When hcp Au(10-10) surface (10.1 Å thick layer) is calculated with PBE, the work function is 5.24 eV. Experimentally, Au (phase not stated) has a work function of 5.1 eV (measured in UHV).